Calculated properties

Substitutional Sn on the vanadium site in CsCl-type VRu (1/16 substitution) was studied in PBEsol (remark: doubtful), where its density of states within about 0.4 eV of the Fermi energy equals 1.489 states/eV per atom.

Within PBEsol, Ta2Cu (space group Fmmm) is found to have a density of states within about 0.4 eV of the Fermi energy of 0.729 states/eV per atom.

Within HSE06, a neutral Sr vacancy in SrInGeH (space group P3m1) (36-atom supercell) (remark: doubtful: the moment doesn't fit the electron count, so bands are partly filled on this k-mesh) is found to have a calculated largest gap near E_F of 0.949 eV, a calculated E_gap (HOMO-LUMO) of 0.000 eV, a net magnetic moment of the simulation cell (spin only) of 0.750 μB and a maximum atom-resolved spin moment of 0.094 μB.

Substitutional Al on the Ge site in YMnGeO5 (space group P-1) (1/4 substitution) was studied in SOGGA11, where its net magnetic moment of the simulation cell (spin only) equals 1 μB and its maximum atom-resolved spin moment equals 3.484 μB.

Within r2SCAN, a (001)-oriented Rb2HgGeSe4 surface (space group I-42m) (slab thickness = 13.8 Å) is found to have a γ_surf of 0.61 J/m².

K2CdSn (space group Cmcm) was studied in HSE06, where its calculated largest gap near E_F equals 0.303 eV and its calculated E_gap (HOMO-LUMO) equals 0.303 eV.

Within r2SCAN+D3(BJ)-ATM, ScAsS (space group P4/nmm) is found to have an E_f of -1.60 eV per atom.

Within PBEsol, a neutral native N interstitial in Al6NAsSb4 (space group C2) (36-atom supercell) is found to have a density of states within about 0.4 eV of the Fermi energy of 0.203 states/eV per atom.

A neutral S interstitial in Pt4S5Te3 (space group Pm) (24-atom cell, from the pure elements) was studied in PET-OMat-S (machine-learned potential) (remark: doubtful: it includes the strain energy of another functional's geometry), where its formation energy E_f equals 1.55 eV.

Within r2SCAN+D3(BJ), Hf2ZrSe4Te2 (space group Cm) is found to have a volume per atom of 27.3 Å³ per atom.

A neutral Si vacancy (site 1 of 2) in LuSi2NbO8 (space group I-4) (60-atom supercell) was studied in r2SCAN, where its net magnetic moment of the simulation cell (spin only) equals 4 μB and its maximum atom-resolved spin moment equals 0.718 μB.

Within PBEsol, a neutral Ni vacancy (11-fold site) in ScNi6P4 (space group P-6m2) (33-atom supercell, referenced to the pure elements) is found to have a formation energy E_f of 1.29 eV.

a (11-20)-oriented RhAl3S6 surface (space group R-3) (slab thickness = 9.0 Å) was studied in r2SCAN+D3(BJ)-ATM, where its γ_surf equals 0.87 J/m².

A neutral Zr vacancy (15-fold site) in Zr3AuC (space group Cmcm) (30-atom cell) was studied in HSE06, where its density of states within about 0.4 eV of the Fermi energy equals 0.532 states/eV per atom.

Zn substituting for Tl in Fr2TlRhF6 (space group Fm-3m) (1 in 4) was studied in HSE06 (remark: doubtful), where its net magnetic moment of the simulation cell (spin only) equals 1 μB and its calculated largest gap near E_F equals 0.816 eV.

Within MACE-MPA-0+D3(BJ) (machine-learned potential), a (11-20)-oriented RbScTe2 surface (space group P63/mmc) (slab thickness = 4.3 Å) is found to have a γ_surf of 0.42 J/m².